First-principles data

| Crystal | System | Functional | Mean Sc–F bond distance [Å] | Sc–O(H) bond length (avg.) [Å] | Average Sc–O_w bond distance [Å] | Number of solute–outer water hydrogen bonds with the solute as donor | Number of hydrogen bonds accepted from outer-sphere water molecules |
|---|---|---|---|---|---|---|---|
| aqueous [ScF(OH)(H2O)4]⁺ | octahedral, singlet | B3LYP-D4/C-PCM with 12 explicit outer waters | 1.963 | 1.988 | 2.197 | 9 | 3 |